Computed values

- NiNb2S4Se2 (C2/m), applied [001]–[010] shear of +3.6%: r²SCAN+rVV10 D(E) averaged from about 0.2 eV below to about 0.2 eV above EF 0.175 states/eV per atom
- CH3Cl (P21/c), external pressure of 4 GPa: MACE-MPA-0+D3(BJ) (machine-learned potential) wavenumber of the lowest-lying optical phonon at the Brillouin zone centre (negative if imaginary) 57.34 1/cm